Computed values

## O diffusion toward the bulk at the Rh(111) surface, adsorbed oxygen at 14.2 atoms per nm² (8 per cell), only the most loosely bound atom leaving the adlayer, from its most favorable surface site to its most favorable site at most 2.15 Å below the surface
r²SCAN+rVV10 on rescaled rev-vdW-DF2 geometries results
remark: not checked against measurements; the slab may have a lower magnetic state; the saddle leads to a state with a displaced host atom
ZPE-uncorrected overall barrier: 2.75 eV

## gas-phase reaction MoH2Cp2 + SiH(NH2)3 → MoH3Cp + Si(NH2)3(cyclo[CHCHCHCHCH]), second reactant: a molecular model of a hydride on nitride; surface modeled: silicon nitride
ωB97M-V//ωB97X-D3(BJ) results
remark: not checked against measurements; the saddle lies below the separated products; another of the model's groups binds in the highest saddle, which may lie too low
ΔH‡(298 K) relative to separated reactants on the singlet surface: 209.7 kJ mol⁻¹

## Ti2N (#136), interstitial iodine, most stable site, I next to 8 Ti and 3 N, host Ti/N displaced off the lattice sites, I taken from HI with release of H2
r2SCAN results
remark: not checked against measurements; the lowest interstitial has a host atom off its site, which may take a high barrier to reach; in the undisturbed crystal it would dissolve less, bind to vacancies more strongly and perhaps move faster; the small cell strains the interstitial, raising its energy
solution energy E_sol excluding zero-point energy: 6.92 eV
heat of solution with zero-point correction: 6.95 eV

## insertion reaction SiCl(CH3)3 + GeH2 → CH3GeH2SiCl(CH3)CH3 in the gas phase
ωB97X-D3(BJ) results
Δ_rS(298 K, 1 bar): -138.7 J/(mol K)
ZPE contribution to the enthalpy of reaction: 14.0 kJ mol⁻¹

## hexagonal La2O3, clean (0001) surface, ordered monolayer of the thiol C8H18S (R-SH → RS* + H*, R = octyl, H* on a surface anion), Γ = 4.99 molecules nm⁻², 2/cell
rev-vdW-DF2 results
remark: this kind of calculation missed its lab check; such tilts were far too large; includes a rearrangement of the surface
mean tilt angle θ of the tails relative to the surface normal: 17.5 degrees

## gaseous Ni(CO)2(thf), name: dicarbonyl(tetrahydrofuran)nickel
G0W0@ωB97X-D3(BJ)//ωB97X-D3(BJ) results
remark: not checked against measurements
binding energy of occupied level 1 counted down from the HOMO, degenerate levels counted once: 7.0 eV
binding energy of occupied level 2 counted down from the HOMO, degenerate levels counted once: 7.2 eV
binding energy of occupied level 3 counted down from the HOMO, degenerate levels counted once: 7.3 eV
binding energy of occupied level 4 counted down from the HOMO, degenerate levels counted once: 7.6 eV
binding energy of occupied level 5 counted down from the HOMO, degenerate levels counted once: 11.0 eV
binding energy of occupied level 6 counted down from the HOMO, degenerate levels counted once: 12.9 eV

## CoAl (#221), under (123)[-1-11] shear, all other stress components relaxed
r2SCAN results
remark: this method missed its lab check
τ_ideal (true shear stress, first peak): 14.4 GPa
normalized ideal shear strength τ_max/G: 0.115

## gaseous SnH2(hmds), name: (bis(trimethylsilyl)amido)dihydridotin
ωB97M-V//ωB97X-D3(BJ) results
remark: not checked against measurements
adiabatic ionization potential: 6.49 eV

## Zn-site Sn near the a-Al2O3/a-InGaZn4O7 interface, a-InGaZn4O7 side, 1.4 Å from interface 2, site with 4 O nearest neighbors
TASK results
remark: one site in one model; includes a wider rearrangement of the stack; not converged with the cell's size; the same calculation in HSE06 missed its lab check
U_eff = E(q+1) + E(q−1) − 2E(q) at q = +1: -0.93 eV

## amorphous In-Ga-O with In:Ga = 3:1, O atom (bonded to 3 In; to 3 In and 1 Ga without the defect; 2.90 Å from the defect) at an O vacancy (charge 0; the missing O was bonded to 4 In; nearest metals In at 1.7 Å, In at 2.3 Å, In at 2.6 Å, In at 2.7 Å and Ga at 2.9 Å)
r2SCAN results
remark: such values missed their lab check; a learned potential made the glass; it may ionize in a larger cell
C_Q(¹⁷O): -3.21 MHz
quadrupolar asymmetry parameter η_Q: 0.55

## hexagonal GaN, nitrogen-site oxygen adjacent to the gallium vacancy, μ_tot(q = -1) = 1 μB, μ_tot(q = -2) = 0 μB
DD-r²SCAN + one-dimensional multiphonon theory with HSE06 coupling results
remark: from an extrapolated curve; other routes probably dominate; such values missed their lab check badly, and real capture can be far faster
direct multiphonon hole capture cross-section at 300 K, charge state -2: 1.3e-21 cm²

## first-order saddle point for O diffusion into the stepped Ir(211) surface, O overlayer of areal density 5.5 nm⁻² (4 atoms per cell), most weakly held atom between its optimal sites on the surface and no more than 2.15 Å beneath it, remainder left adsorbed
rev-vdW-DF2 results
remark: the highest saddle may be that of a move along the surface; rough, as the saddle is mainly a motion of other atoms; the saddle leads to a state with a displaced host atom
wavenumber ν̃ of the lower of two localised O modes across the path in a static lattice: 412 cm-1
frequency ν of the stiffer of the two O vibrations perpendicular to the diffusion path, host held fixed: 537 cm-1

## cubic BN (F-43m) with Ge on 3.12% of the N sites (2.7×10²¹ cm⁻³), periodic array of neutral dopants, at the undoped r2SCAN lattice, site symmetry 3m, no spin-orbit coupling
LAK on r²SCAN geometries results
remark: not checked against measurements; another form is close in energy, and other methods may prefer it
computed mean energy of the second-lowest minority-spin Ge p level in the gap (above the valence band edge): 3.24 eV
computed bottom of the second-lowest minority-spin Ge p level in the gap (above the valence band edge): 2.97 eV
computed top of the second-lowest minority-spin Ge p level in the gap (above the valence band edge): 3.46 eV
filling of the second-lowest minority-spin Ge p level in the gap: 0.0 %
share on Ge of the second-lowest minority-spin Ge p level in the gap: 35 %

## otherwise Cl-covered Ge(001) with a (2×1) reconstruction, reaction Cl* + H* → HCl(g) (recombinative desorption) at the two atoms of one dimer (Ge-Cl and Sn-H), 2.56 nm² supercell
transition-state theory on RPBE//r²SCAN+rVV10 results
remark: r2SCAN+rVV10 missed its lab check on barriers
log10 of the rate constant in s⁻¹ at 300 °C: 3.1
log10 of the rate constant in s⁻¹ at 400 °C: 4.6
log10 of the rate constant in s⁻¹ at 500 °C: 5.7

## O vacancy with added 2 F near the interface of SiO2 on Si0.5Ge0.5(001) strained to Si, at a depth of 0.3 Å in the Si0.5Ge0.5 from interface 1
HSE06 results
remark: one site in one model; not checked against measurements
binding energy of 2 F relative to free atoms (positive = bound), in charge state 0 before and after: 9.53 eV
binding energy relative to 2 atomic F (positive if bound), E_F = 0 at the Si0.5Ge0.5 VBM: 9.53 eV
binding energy of 2 F atoms with respect to free atoms, positive for bound, Fermi level at the middle of the Si0.5Ge0.5 band gap: 9.53 eV
binding energy relative to 2 free F atoms (positive if bound), Fermi level at the CBM of Si0.5Ge0.5: 9.53 eV

## single Sb atom adsorbed on W(100)
r²SCAN+rVV10 results
remark: not checked against measurements; the program warned about an electronic state; the slab's magnetism may be an artefact
adatom adsorption energy, E_ads = E(slab+atom) − E(slab) − E(atom): -5.637 eV

## aqueous cleavage of the Si-O bond of Si(OSiH3)2(CH3)-OSiH3 (a cluster model of a low-k organosilicate) by water (helped by acetic acid), with 3 extra explicit water molecules and 1 M etchant, via an associative route
LC-ωPBE-D3(BJ)/SMD//B3LYP-D4 results
remark: this method missed its lab check; in ωB97M-V/SMD it lies below a neighboring minimum, so is no barrier from that side
G_rel of the 1st TS (forming Si–O bond, 25 °C, zero at separated reactants): 76.1 kJ mol⁻¹

## amorphous InGaZnO_x (In/Ga/Zn molar ratio 1/4/1), Ga atom (bonded to 5 O; 3.44 Å from the defect) at an O vacancy holding one H (charge +1; as H on metal; the missing O was bonded to 1 In and 2 Ga; nearest metals Ga at 2.1 Å, In at 2.5 Å, Ga at 2.6 Å, Ga at 3.2 Å and Ga at 3.4 Å)
r2SCAN results
remark: such values missed their lab check; a learned potential made the glass; the sign means little, as η is near 1
C_Q (e²qQ/h) of ⁷¹Ga: -15.2 MHz
quadrupolar asymmetry parameter η_Q: 0.91

## Pca2_1 Hf0.5Zr0.5O2 (010) slab in vacuum (6 cation layers), P along c, Hf and Zr ordered on alternate planes, F substituted for 1 O per 27 Å² on each face, 2 F per O removed
r²SCAN on r²SCAN+rVV10 geometries results
remark: not checked against measurements; the bare film is only metastable
total-energy change per oxygen atom of the bare film replaced by 2 F, with uptake of HF and release of H2O (exothermic if negative): -2.670 eV

## bare C54-phase TiSi2(001), surface Ti atom (bonded to 8 Si, and to Cl and W of the adsorbate; level with the adsorbate-free surface's top heavy atom; one of 2 alike) beside reacted WCl6 (split into Cl3W (on Si and Ti) and 3 × Cl (on Ti)), adsorbed at a surface density of 0.64 × 10¹⁴ per cm²
RPBE ΔSCF on r²SCAN+rVV10 geometries results
remark: its lab check passed, but had no case like this; the thin slab distorts; the surface is metastable, as it has a lower form; its calibration, in a metal, may not carry over; other products may be lower
BE(Ti 2p3/2) relative to the Fermi edge with single-line experimental calibration: 453.97 eV

## cyclo[CH(SiI2)CHCHCHCH]* on Sc/Si-terminated ScSi (010) (cell axes c < a < b)
RPBE//rev-vdW-DF2 results
remark: the same calculation in rev-vdW-DF2 missed its lab check; some starts fell apart, so it may be short-lived
E_form using HI, SiH4, CH4 and H2 gases as references: 4.22 eV

## wurtzite AlN with Zn on 8.33% of the cation sites and Hf on 8.33% of the cation sites, (0001) film at +1% biaxial strain, one quasi-random Al40Zn4Hf4N48 cell, uniform polarization reversal through the layered hexagonal structure
HSE06 on r²SCAN+rVV10 geometries results
remark: not checked against measurements
ferroelectric switching barrier: 292.7 meV per formula unit

## Co(0001) (clean surface), O atom (bonded to N, and to Co of the surface) of intact adsorbed N2O, adsorbed at a surface density of 1.19 × 10¹⁴ per cm²
r²SCAN on r²SCAN+rVV10 geometries results
remark: at best metastable, as a reacted form is lower
ground-state QTAIM charge of O: -0.64 e
QTAIM charge of O in the presence of the core hole, including the hole's charge: -0.47 e
site-resolved O spin moment in the electronic ground state: 0.12 μ_B
on-site spin magnetic moment μ_s of O (XPS final state, with core hole): 0.02 μ_B
increase in the adsorbate's Bader electron population with the core hole (an overestimate of the charge transfer): 0.76

## 4H-SiC (#186), interstitial platinum, 4H polytype, charge -2, atom: Pt with 3 C at 2.03 to 2.38 Å and 5 Si at 2.15 to 2.57 Å, part of the defect
r2SCAN results
Pt Bader charge q (ground state): -0.95 e